{"formula": "VO", "sg": "Pmmn, No. 59", "case": "(0 1 0) face, on: cation", "xc": "r²SCAN+U", "oxygen adatom adsorption energy Ead at a cationic metal or metalloid site [eV]": -0.76}